Calculated properties

GaAlNAs [P3m1, No. 156] / GGA-PBE / enthalpy of formation: -0.32 eV/atom
(100) Al3As2Bi surface [I-4m2, No. 119], d_slab = 10.4 Å / GGA-PBEsol / surface energy γ: 0.62 J/m2
(11-20) TiCrSe2 surface [P-3m1, No. 164], d_slab = 7.1 Å / DFT-LDA (remark: doubtful: it includes the strain energy of another functional's geometry) / surface energy γ: 0.96 J/m2
CdMg2O3 [I-4m2, No. 119] / GGA-PBE / unit-cell parameter a: 3.371 Å / c: 14.43 Å
Ga2TeSe [R3m, No. 160], nanosheet, 3-layer stack / PBE+D3 (remark: doubtful) / E_vac − E_VBM: 4.27 eV
(110) Pb2SeTe surface [Pmc21, No. 26], d_slab = 12.7 Å / GGA-PBE / E_vac − E_VBM: 4.52 eV
(0001) LuF3 surface [P-3c1, No. 165], d_slab = 3.4 Å / GGA-PBE / E_vac − E_CBM: 2.66 eV
Janus SnSSe [P3m1, No. 156], nanosheet, 3-layer stack / PBE+D3(BJ) (remark: doubtful) / E_vac − E_CBM: 5.72 eV